formula	case	method	remark	result
interstitial H near the interface of SiO2 on relaxed Si0.75Ge0.25(001)	0.2 Å into Si$_{0.75}$Ge$_{0.25}$ from interface 1, Si coordination 2 (charge +1) and 1 (charge -1)	HSE06	one site in one model; this method missed its lab check	A$_{iso}$(29Si) of the atom with the highest spin population, q = 0 -350.9 MHz
near-interface Si vacancy, HfO$_{2}$/SiO$_{2}$ on (001) Si	at a depth of 3.0 Å in the Si from interface 1, between its upper (001) surface and SiO$_{2}$, site bound to 4 Si	HSE06	one site in one model; this method missed its lab check	A$_{iso}$(29Si) of the atom with the highest spin population, q = -1 -318.3 MHz
P substituting for Si near the interface between Si$_{4}$O$_{5}$N$_{2}$ and Si(001)	at a depth of 1.6 Å in amorphous Si$_{4}$O$_{5}$N$_{2}$ from interface 2, with 1 N and 3 O nearest neighbors	HSE06	one site in one model; this method missed its lab check	A$_{iso}$(29Si) of the atom with the highest spin population, q = 0 -579.0 MHz
O_i in the interfacial region of HfO$_{2}$ on Si(001)	0.9 Å deep on the Si side of interface 2, lower Si(001)/HfO$_{2}$, 2 Si bonds at q = 0, 2 Si bonds at q = -2	HSE06	one site in one model; its rebonding leaves an atom further out short of a bond; this method missed its lab check	A$_{iso}$(29Si) of the atom with the highest spin population, q = -1 -254.6 MHz
N on Si's site near the interface of SiO2 on Si(001)	2.9 Å into the Si from interface 2, at a site bonded to 4 Si	HSE06	one site in one model; this method missed its lab check	A$_{iso}$(29Si) of the atom with the highest spin population, q = 0 -235.8 MHz